## tetragonal scandium monotelluride [P4/nmm, no. 129], ISPIN = 1
r2SCAN+rVV10 results
density: 5.70 g/cm³
cohesive energy: 4.66 eV/atom
states at Fermi level: 0.622 per eV per atom
measured: ScTe (hexagonal, P63/mmc): density 5.65 g/cm³ (298 K)